Calculated properties

Crystal  Case  Theory  Remark  Result
a-Ga2O3  O atom (bonded to 3 Ga at 1.88 to 1.89 Å), quenched structure 8, no defects  r2SCAN  such values missed their lab check; a learned potential made the glass  ¹⁷O quadrupolar coupling constant C_Q 6.38 MHz; quadrupolar asymmetry 0.10
amorphous Ga-Zn oxide (Ga:Zn = 1:5)  O atom (bonded to 1 Ga and 3 Zn; 2.92 Å from the defect) at interstitial H (charge +1; as a hydroxyl; nearest metals Ga at 2.4 Å, Zn at 2.4 Å, Zn at 2.5 Å, Ga at 2.6 Å and Zn at 2.7 Å)  HSE06 on r²SCAN geometries  such values missed their lab check; a learned potential made the glass  ¹⁷O quadrupolar coupling constant C_Q -2.32 MHz